Calculated properties

Mg2Cd5S5Se2 (Cm), Cl substituting for S (site 5 of 5), 20% Cl by r2SCAN meta-GGA => a-axis lattice constant 13.81 Å, unit-cell edge length b 4.180 Å, c 12.94 Å, mean distance between the dopant and its 4 nearest neighbours 2.796 Å, relative change in volume per atom 4.079 %
stannite-type Cu2HgGeS4, indium atom occupying a copper lattice site (InCu), 1 in 10 by r2SCAN meta-GGA => a-axis lattice constant 5.628 Å, c 10.41 Å, mean distance between the dopant and its 4 nearest neighbours 2.514 Å, relative change in volume per atom 3.635 %